HSE06 gives AlBP2 in P-4m2 (remark: without LO-TO splitting) a highest phonon wavenumber at q = 0 (without LO–TO splitting) of 723 1/cm.
r²SCAN predicts that K₂AcSbTe₄ in P2/m (remark: without LO-TO splitting) has a highest phonon wavenumber at q = 0 (without LO–TO splitting) of 139 1/cm.
PBEsol gives TaNbCN in Pmma (remark: without LO-TO splitting) a highest phonon wavenumber at q = 0 (without LO–TO splitting) of 775 1/cm.
PBEsol predicts that TiFeCoSi in F-43m ((001) plane strained biaxially by +0.75%) (remark: without LO-TO splitting) has a highest phonon wavenumber at q = 0 (without LO–TO splitting) of 343 1/cm.
r²SCAN predicts that CaBiSe3 in C2/m (remark: without LO-TO splitting) has a highest phonon wavenumber at q = 0 (without LO–TO splitting) of 214 1/cm.
r²SCAN predicts that Cr3Si-type Mo₃Sn ((110) plane strained biaxially by +1.6%) (remark: without LO-TO splitting) has a highest phonon wavenumber at q = 0 (without LO–TO splitting) of 238 1/cm.
rVV10 predicts that PbZnBr₂I₂ in C2/m (remark: without LO-TO splitting) has a highest phonon wavenumber at q = 0 (without LO–TO splitting) of 137 1/cm.
PET-MAD-S 1.6 (machine-learned potential) predicts that Fr₂WOCl₅ in I4mm (remark: without LO-TO splitting) has a highest phonon wavenumber at q = 0 (without LO–TO splitting) of 967 1/cm.